| formula | space group | system | method | remark | result |
|---|---|---|---|---|---|
| bare wurtzite ZnO(10-10) | - | C atom (in C2H5; bonded to 2 H and C, and to Zn of the surface) of the adsorbed product of the step ZnEt2 → ZnEt* + Et*, coverage 0.75 per nm² | r2SCAN ΔSCF on r2SCAN+rVV10 geometries | not checked against measurements; the product may have lower forms | core-level C 1s binding-energy shift (relative to C bonded to 2 H, C and Zn in gaseous ZnEt2) -1.27 eV; initial-state part of the C 1s shift (relative to C bonded to 2 H, C and Zn in gaseous ZnEt2) 0.20 eV; final-state (screening) part of the C 1s shift (relative to C bonded to 2 H, C and Zn in gaseous ZnEt2) -1.47 eV |
| monoclinic HfO2 (-111) surface after fluorination (18.3 × 10¹⁴ F atoms/cm²) | - | C atom (bonded to 3 H and S) of intact adsorbed MeSH, coverage 0.76 × 10¹⁴ cm⁻² | PBEsol ΔSCF on r2SCAN+rVV10 geometries | not checked against measurements; the surface is metastable, as it has a lower form; a bond of the surface opens | core-level C 1s binding-energy shift (relative to C bonded to 3 H and S in gaseous MeSH) -0.14 eV |
| Si(100)-2×1 surface saturated with H–Si–Si–NH2 dimers, all oriented the same way within a row | - | C atom (in C2H6In; bonded to 3 H and In; one of 2 alike) of the adsorbed product of the step N-H* + InMe3 → N-InMe2* + CH4, coverage 0.85 × 10¹⁴ cm⁻² | r2SCAN ΔSCF on r2SCAN+rVV10 geometries | not checked against measurements; the product may have lower forms | core-level C 1s binding-energy shift (relative to C bonded to 3 H and In in gaseous InMe3) -1.41 eV; initial-state part of the C 1s shift (relative to C bonded to 3 H and In in gaseous InMe3) -0.21 eV; final-state (screening) part of the C 1s shift (relative to C bonded to 3 H and In in gaseous InMe3) -1.20 eV |
| low-quartz SiO2(0001), bare, siloxane-terminated | - | C atom (in C3H8N; bonded to 3 H and N) of the adsorbed product of the step Hf(NEtMe)4 → Hf(NEtMe)3* + NEtMe*, coverage 0.70 × 10¹⁴ cm⁻² | r2SCAN ΔSCF on r2SCAN+rVV10 geometries | not checked against measurements; the product may have lower forms | core-level C 1s binding-energy shift (relative to C bonded to 3 H and N in gaseous Hf(NEtMe)4, a mean over 4 such atoms) 0.82 eV; initial-state part of the C 1s shift (relative to C bonded to 3 H and N in gaseous Hf(NEtMe)4, a mean over 4 such atoms) 1.49 eV; final-state (screening) part of the C 1s shift (relative to C bonded to 3 H and N in gaseous Hf(NEtMe)4, a mean over 4 such atoms) -0.67 eV |
| a-Al2O3 functionalized with OH at 7.2 groups/nm² | - | C atom (bonded to 2 H, N and C; one of 4 alike) of intact adsorbed Hf(NEtMe)4, coverage 0.45 × 10¹⁴ cm⁻² | PBEsol ΔSCF on r2SCAN+rVV10 geometries | not checked against measurements; one small patch, and a learned potential made the glass; the surface is metastable, as it has a lower form; at best metastable, as a reacted form is lower | core-level C 1s binding-energy shift (relative to C bonded to 2 H, N and C in gaseous Hf(NEtMe)4) -0.28 eV |
| bare Ge(100) in the p(2×2) buckled-dimer reconstruction | - | C atom (bonded to 3 H and C; one of 2 alike) of intact adsorbed Ru(EtCp)2, coverage 0.78 × 10¹⁴ cm⁻² | PBEsol ΔSCF on r2SCAN+rVV10 geometries | not checked against measurements; partly dissociated, with a bond stretched by over 18% | core-level C 1s binding-energy shift (relative to C bonded to 3 H and C in gaseous Ru(EtCp)2) -0.40 eV |
| clean β-Si3N4(10-10) slab | - | C atom (bonded to 3 H and N; one of 2 alike) of intact adsorbed HNMe2, coverage 0.76 × 10¹⁴ cm⁻² | r2SCAN ΔSCF on r2SCAN+rVV10 geometries | not checked against measurements; a bond of the surface opens | core-level C 1s binding-energy shift (relative to C bonded to 3 H and N in gaseous HNMe2) 1.35 eV; initial-state part of the C 1s shift (relative to C bonded to 3 H and N in gaseous HNMe2) 2.55 eV; final-state (screening) part of the C 1s shift (relative to C bonded to 3 H and N in gaseous HNMe2) -1.20 eV |
| SiO2/4H-SiC structure (polar faces) after nitridation | - | C atom (bonded to 1 O at 1.42 Å and 3 Si at 1.89 to 1.95 Å; 3.2 Å from the defect's centre; 0.8 Å into the 4H-SiC from the interface at the C face (000-1) of 4H-SiC) at interstitial H (charge +1; 0.2 Å into the amorphous SiO2 from the interface at the C face (000-1) of 4H-SiC) in a stack | PBEsol ΔSCF on HSE06 geometries | atoms' shifts narrowly missed their lab check; one small model of the interface | core-level C 1s binding-energy shift (relative to the mean line inside the 4H-SiC without the defect) 2.73 eV; initial-state part of the C 1s shift (relative to the mean line inside the 4H-SiC without the defect) 2.52 eV; final-state (screening) part of the C 1s shift (relative to the mean line inside the 4H-SiC without the defect) 0.21 eV |
| GaAs(110), with one OH on each top Ga and one H on each top As | - | C atom (in C2H6Al; bonded to 3 H and Al; one of 2 alike) of the adsorbed product of the step O-H* + AlMe3 → O-AlMe2* + CH4, coverage 0.74 per nm² | r2SCAN ΔSCF on r2SCAN+rVV10 geometries | not checked against measurements; the surface is metastable, as it has a lower form; the product may have lower forms | core-level C 1s binding-energy shift (relative to C bonded to 3 H and Al in gaseous AlMe3) -1.94 eV; initial-state part of the C 1s shift (relative to C bonded to 3 H and Al in gaseous AlMe3) -0.65 eV; final-state (screening) part of the C 1s shift (relative to C bonded to 3 H and Al in gaseous AlMe3) -1.29 eV |
| surface-hydroxylated m-ZrO2(-111) (4.5 OH_br/nm²) | - | C atom (bonded to 3 H and C; one of 3 alike) of intact adsorbed (3-aminopropyl)triethoxysilane, coverage 0.75 × 10¹⁴ cm⁻² | PBEsol ΔSCF on r2SCAN+rVV10 geometries | not checked against measurements; a bond of the surface opens | core-level C 1s binding-energy shift (relative to C bonded to 3 H and C in gaseous APTES) -0.40 eV |
| bare bixbyite In2O3(111) | - | C atom (bonded to N and 2 C) of intact adsorbed aniline, coverage 0.56 per nm² | PBEsol ΔSCF on r2SCAN+rVV10 geometries | not checked against measurements | core-level C 1s binding-energy shift (relative to C bonded to N and 2 C in gaseous aniline) 0.31 eV |
| hexagonal BN | - | C_B–Vac_N, at the measured lattice, charge -2, atom: C with 2 B at 1.48 to 1.55 Å and 1 N at 1.85 Å, part of the defect | PBEsol ΔSCF on r2SCAN geometries | such values missed their lab check | core-level C 1s binding-energy shift (relative to C on N's site at charge -1) 1.84 eV |
| a-Ta2O5 functionalized with OH at 4.7 groups/nm² | - | C atom (in C4H13N2OTi; bonded to 3 H and N; C-N 1.47 Å; one of 2 alike) of the adsorbed product of the step O-Ti(NMe2)3* + H2O → O-Ti(NMe2)2(OH)* + HNMe2 (earlier: Ti(NMe2)4 binds at O-H and loses NMe2 as HNMe2), coverage 0.79 × 10¹⁴ cm⁻² | PBEsol ΔSCF on r2SCAN+rVV10 geometries | not checked against measurements; one small patch, and a learned potential made the glass; the surface is metastable, as it has a lower form; the product may have lower forms | core-level C 1s binding-energy shift (relative to C bonded to 3 H and N in gaseous Ti(NMe2)4, a mean over 8 such atoms) -1.29 eV |
| bare anatase TiO2(101) | - | C atom (bonded to O and Co; one of 2 alike) of intact adsorbed CoCp(CO)2, coverage 0.86 per nm² | r2SCAN ΔSCF on r2SCAN+rVV10 geometries | not checked against measurements; less sure, as electrons probably drifted into a level that the hole pulls down | core-level C 1s binding-energy shift (relative to C bonded to O and Co in gaseous CoCp(CO)2) -0.12 eV; final-state (screening) part of the C 1s shift (relative to C bonded to O and Co in gaseous CoCp(CO)2) -0.98 eV |
| Ir(111) (clean surface) | - | C atom (bonded to H and 2 C, and to Ir of the surface; one of 5 alike) of intact adsorbed aniline, coverage 0.98 × 10¹⁴ cm⁻² | PBEsol ΔSCF on r2SCAN+rVV10 geometries | not checked against measurements | core-level C 1s binding-energy shift (relative to C bonded to H and 2 C in gaseous aniline, a mean over 5 such atoms, after adding the adsorbate-free surface's work function) 0.15 eV |
| clean β-Ga2O3(010) slab | - | C atom (in C6H16NSi; bonded to 3 H and C; one of 4 alike) of reacted SiH3(NiPr2) (split into C6H16NSi (on Ga and O) and H (on Ga)), coverage 0.73 × 10¹⁴ cm⁻² | HSE06 ΔSCF on r2SCAN+rVV10 geometries | not checked against measurements; the surface is metastable, as it has a lower form; other products may be lower | core-level C 1s binding-energy shift (relative to C bonded to 3 H and C in gaseous SiH3(NiPr2)) 0.49 eV |
| 4H-SiC | - | Mg_Si–Vac_C, 4H polytype, charge 0, on the C site with 4 Si at 1.88 to 1.90 Å and the Si site with 4 C at 1.88 to 1.89 Å, atom: C with 3 Si at 1.81 to 1.83 Å and 1 Mg at 2.08 Å, 2.1 Å from the defect | HSE06 ΔSCF on r2SCAN geometries | such values missed their lab check | core-level C 1s binding-energy shift (relative to the same site in the perfect crystal) -1.25 eV; core-level C 1s binding-energy shift (relative to the mean over C's sites in the perfect crystal) -1.28 eV |
| Mo(110) (clean surface) | - | C atom (bonded to 2 H and 2 C; C-C 1.53 to 1.54 Å) of intact adsorbed BuPO3H2, coverage 0.65 × 10¹⁴ cm⁻² | RPBE ΔSCF on r2SCAN+rVV10 geometries | not checked against measurements | core-level C 1s binding-energy shift (relative to C bonded to 2 H and 2 C in gaseous BuPO3H2, 1.52 and 1.53 Å from its heavy neighbours, after adding the adsorbate-free surface's work function) -0.38 eV |
| Pt(111) (clean surface) | - | C atom (bonded to H and 2 O) of intact adsorbed HCOOH, coverage 0.94 × 10¹⁴ cm⁻² | PBEsol ΔSCF on r2SCAN+rVV10 geometries | not checked against measurements | core-level C 1s binding-energy shift (relative to C bonded to H and 2 O in gaseous HCOOH, after adding the adsorbate-free surface's work function) -2.33 eV |
| bare TiN(100) | - | C atom (in C2H5; bonded to 2 H and C, and to Ti of the surface) of the adsorbed product of the step GaEt3 → GaEt2* + Et*, coverage 0.86 per nm² | RPBE ΔSCF on r2SCAN+rVV10 geometries | not checked against measurements; the product may have lower forms | core-level C 1s binding-energy shift (relative to C bonded to 3 H and C in gaseous GaEt3, after adding the adsorbate-free surface's work function) -4.38 eV |
| Al(111) (clean surface) | - | C atom (bonded to H and 2 C) of intact adsorbed hexafluoroacetylacetone (enol), coverage 0.91 × 10¹⁴ cm⁻² | r2SCAN ΔSCF on r2SCAN+rVV10 geometries | not checked against measurements | core-level C 1s binding-energy shift (relative to C bonded to H and 2 C in gaseous Hhfac, after adding the adsorbate-free surface's work function) -3.17 eV; initial-state part of the C 1s shift (relative to C bonded to H and 2 C in gaseous Hhfac, after adding the adsorbate-free surface's work function) -0.76 eV; final-state (screening) part of the C 1s shift (relative to C bonded to H and 2 C in gaseous Hhfac, after adding the adsorbate-free surface's work function) -2.41 eV |
| bare, unpassivated (110) RuAl | - | C atom (bonded to H and 2 C, and to Ru of the surface; one of 4 alike) of intact adsorbed phenol, coverage 1.00 × 10¹⁴ cm⁻² | RPBE ΔSCF on r2SCAN+rVV10 geometries | not checked against measurements | core-level C 1s binding-energy shift (relative to C bonded to H and 2 C in gaseous phenol, a weighted mean over 5 such atoms, after adding the adsorbate-free surface's work function) -1.29 eV |
| bare MgO(100) | - | C atom (bonded to 3 H and C; one of 2 alike) of intact adsorbed AlMe2(OiPr), coverage 0.71 per nm² | HSE06 ΔSCF on r2SCAN+rVV10 geometries | not checked against measurements | core-level C 1s binding-energy shift (relative to C bonded to 3 H and C in gaseous AlMe2(OiPr)) -1.00 eV |
| C | Fd-3m | Be on C's site next to S on C's site, charge 0, atom: C with 3 C at 1.51 to 1.52 Å and 1 Be at 1.61 Å, 1.6 Å from the defect | r2SCAN ΔSCF | such values missed their lab check; one k-point can split like atoms by about 0.3 eV | core-level C 1s binding-energy shift (relative to the perfect crystal) -2.24 eV; initial-state part of the C 1s shift (relative to the perfect crystal) -2.21 eV; final-state (screening) part of the C 1s shift (relative to the perfect crystal) -0.03 eV |
| bare θ-TaN(0001), ending in Ta | - | C atom (in C6MoO6; bonded to O and Mo, and to 3 Ta of the surface; one of 4 alike) of reacted Mo(CO)6 (split into C5MoO5 (on Ta) and CO (on Ta)), coverage 1.12 × 10¹⁴ cm⁻² | r2SCAN ΔSCF on r2SCAN+rVV10 geometries | not checked against measurements; the surface is metastable, as it has a lower form; other products may be lower | core-level C 1s binding-energy shift (relative to C bonded to O and Mo in gaseous hexacarbonylmolybdenum, after adding the adsorbate-free surface's work function) -3.83 eV; initial-state part of the C 1s shift (relative to C bonded to O and Mo in gaseous hexacarbonylmolybdenum, after adding the adsorbate-free surface's work function) -0.20 eV; final-state (screening) part of the C 1s shift (relative to C bonded to O and Mo in gaseous hexacarbonylmolybdenum, after adding the adsorbate-free surface's work function) -3.63 eV |
| bare GaN(10-10) | - | C atom (in CH3; bonded to 3 H, and to Ga of the surface) of reacted AlMe2(OiPr) (split into C4H10AlO (on Ga and N) and CH3 (on Ga)), coverage 1.01 per nm² | r2SCAN ΔSCF on r2SCAN+rVV10 geometries | not checked against measurements; other products may be lower | core-level C 1s binding-energy shift (relative to C bonded to 3 H and Al in gaseous AlMe2(OiPr)) -1.30 eV; initial-state part of the C 1s shift (relative to C bonded to 3 H and Al in gaseous AlMe2(OiPr)) 0.45 eV; final-state (screening) part of the C 1s shift (relative to C bonded to 3 H and Al in gaseous AlMe2(OiPr)) -1.75 eV |
| bare Cu(100) | - | C atom (in CO; bonded to O, and to 4 Cu of the surface) of reacted Mo(CO)6 (split into C5MoO5 (on Cu) and CO (on Cu)), coverage 0.99 per nm² | r2SCAN ΔSCF on r2SCAN+rVV10 geometries | not checked against measurements; other products may be lower | core-level C 1s binding-energy shift (relative to C bonded to O and Mo in gaseous hexacarbonylmolybdenum, after adding the adsorbate-free surface's work function) -3.42 eV; initial-state part of the C 1s shift (relative to C bonded to O and Mo in gaseous hexacarbonylmolybdenum, after adding the adsorbate-free surface's work function) -0.12 eV; final-state (screening) part of the C 1s shift (relative to C bonded to O and Mo in gaseous hexacarbonylmolybdenum, after adding the adsorbate-free surface's work function) -3.30 eV |
| pristine NiSi(010) in the Pnma setting with b as the smallest lattice parameter | - | C atom (bonded to 3 H and B, and to Si of the surface) of intact adsorbed BMe3, coverage 0.89 × 10¹⁴ cm⁻² | RPBE ΔSCF on r2SCAN+rVV10 geometries | not checked against measurements; the thin slab distorts; the surface is metastable, as it has a lower form | core-level C 1s binding-energy shift (relative to C bonded to 3 H and B in gaseous BMe3, after adding the adsorbate-free surface's work function) -0.95 eV |
| Ru(0001), with a quarter layer of O in hcp hollows (2×2) | - | C atom (bonded to H, 2 C and Hf; one of 5 alike) of intact adsorbed HfCp(NMe2)3, coverage 0.99 per nm² | PBEsol ΔSCF on r2SCAN+rVV10 geometries | not checked against measurements | core-level C 1s binding-energy shift (relative to C bonded to H, 2 C and Hf in gaseous HfCp(NMe2)3, after adding the adsorbate-free surface's work function) -0.07 eV |